Computed values

With r²SCAN, we obtain for cubic LaIn₃ in Pm3̄m (uniaxial [110] strain of +4.5%) a phonon-limited resistivity at 300 K of 19.4 μΩ cm. When unstrained LaIn3 (AuCu3 type, Pm-3m) is measured, the resistivity is 15.7 μΩ cm (single crystal, 300 K, four-probe dc).

With PET-OMat-S (machine-learned potential), we obtain for Zr3CN in R3m (remark: without LO-TO splitting) a highest zone-center phonon frequency of 539 cm-1.